Calculated properties

When Sr2LaTaO6 [P-1] is calculated with r²SCAN, the volume is 15.0 Å³/atom.
We ran r²SCAN on W2CuSn [P3] and found that its volume is 19.1 Å³/atom.